Calculations on Ti6Si2CN2 in C2 with PET-MAD-S 1.6 (machine-learned potential) yield an energy of formation of -0.9 eV/atom.